We ran DFT (LDA) on the (0001) hexagonal La2O3 surface in P-3m1 (18.5 Å film) and found that its CBM depth below vacuum is 2.08 eV. When La2O3 (P-3m1) is measured, the electron affinity is 1.9 eV.

We ran DFT (PBEsol) on the (110) Ta2O5 surface in Cmmm (7.3 Å film) and found that its CBM depth below vacuum is 3.96 eV. In experiments on Ta2O5 (phase not stated), the electron affinity is 3.3 eV.

We ran DFT (PBE) on the (110) BeZnO2 surface in I-42d (7.6 Å film) and found that its CBM depth below vacuum is 3.59 eV.

When a sheet of MnP2SnSe4S2 is calculated with DFT (LDA), the CBM depth below vacuum is 4.56 eV.

We ran HSE06@PBE on a sheet of Ge2BiSb3Te8 in Pm (1 layer) (remark: doubtful) and found that its CBM depth below vacuum is 3.98 eV.

We ran DFT (PBEsol) on the (001) cubic RuTe2 surface (12.9 Å film) and found that its CBM depth below vacuum is 4.60 eV.

We ran r2SCAN+rVV10 on a sheet of SnPtS4 in P2/m (2 layers) and found that its CBM depth below vacuum is 4.97 eV.

When the (100) Ag2CeYSe4 surface in C2/m (18.5 Å film) is calculated with DFT (PBEsol), the CBM depth below vacuum is 3.77 eV.

When the (11-20) SrGeTeS6 surface in P312 (6.3 Å film) is calculated with HSEsol (remark: doubtful: the cells may differ in a second way, such as a distortion that only some of them made, so their differences needn't come from the stated change), the CBM depth below vacuum is 4.43 eV.

When the (010) Al5InAs6 surface in Cm (12.2 Å film) is calculated with DFT (r2SCAN), the CBM depth below vacuum is 4.26 eV.

When an atomically thin sheet of ordered MoSe0.75S0.25Te is calculated with PBE+SOC (remark: doubtful), the CBM depth below vacuum is 3.53 eV.

When the (110) zinc-blende CdTe surface (16.1 Å film) is calculated with DFT (PBEsol), the CBM depth below vacuum is 4.10 eV. Measurements on CdTe (F-43m) find an electron affinity of 4.28 eV (p-type).

When a sheet of BiSb3Te6 in Pm (1 layer) is calculated with HSEsol, the CBM depth below vacuum is 4.25 eV.

We ran DFT (LDA) on the (010) surface of BaZn2As2 in Pnma (8.4 Å film) and found that its CBM depth below vacuum is 3.29 eV.

We ran AM05 on the (110) C-type Lu2Si2O7 surface (15.9 Å film) and found that its CBM depth below vacuum is 2.23 eV.

We ran PBE+D3(BJ) on an atomically thin sheet of SiP2 in Pbam (3 layers) and found that its CBM depth below vacuum is 4.27 eV.

We ran DFT (PBE) on the (11-20) CuPt-ordered GaP0.5As0.5 surface (5.9 Å film) and found that its CBM depth below vacuum is 4.89 eV.

When an atomically thin sheet of ordered BiOCl0.5Br0.5 in P2_1/m (2 layers) is calculated with PBEsol+D3(BJ), the CBM depth below vacuum is 4.87 eV.

We ran PW91 on the (010) Sc2TiSiO7 surface in Cm (8.7 Å film) and found that its CBM depth below vacuum is 2.31 eV.

We ran vdW-DF2 on the (010) surface of SnGeO4 in Cmmm (6.6 Å film) and found that its CBM depth below vacuum is 6.78 eV.

When an atomically thin sheet of SnPt4Se10 in C2/m (1 layer) is calculated with PBE+D3(BJ), the CBM depth below vacuum is 4.39 eV.

We ran DFT (PBE) on the (010) ordered Cd0.75Hg0.25S0.5Se0.5 surface in Cm (8.6 Å film) and found that its CBM depth below vacuum is 4.44 eV.

When an atomically thin sheet of BiSbI6 in R3 (3 layers) is calculated with r2SCAN+D3(BJ), the CBM depth below vacuum is 3.89 eV.

When the (10-10) CsMgCl3 surface in P6_3/mmc (18.7 Å film) is calculated with DFT (LDA), the CBM depth below vacuum is 0.81 eV.

When the (0001) α-quartz GeO2 surface in P3_121 (7.5 Å film) is calculated with HSE06@PBE, the CBM depth below vacuum is 4.80 eV.

We ran PBE+rVV10L on the (001) surface of low cristobalite (SiO2) (7.0 Å film) and found that its CBM depth below vacuum is 4.61 eV. When SiO2 (amorphous) is measured, the electron affinity is 0.9 eV (300 K, approximate).

When the (100) BaBiO2Cl surface in Cmcm (8.7 Å film) is calculated with r2SCAN+D3(BJ), the CBM depth below vacuum is 2.68 eV.

When a sheet of Pb2SSe is calculated with rSCAN (remark: doubtful), the CBM depth below vacuum is 2.82 eV.

When the (001) ScAlO3 perovskite surface in Pnma (7.5 Å film) is calculated with MS2, the CBM depth below vacuum is 2.69 eV.

We ran HSE06@PBE on the (010) ordered ZnS0.5Se0.25Te0.25 surface in Cm (8.1 Å film) and found that its CBM depth below vacuum is 3.43 eV.

When the (110) surface of zinc-blende AlP in F-43m (5.8 Å film) is calculated with DFT (PBEsol), the CBM depth below vacuum is 5.26 eV.

When the (11-20) surface of MgZn3O4 in P3m1 (8.2 Å film) is calculated with DFT (PBE), the CBM depth below vacuum is 4.16 eV.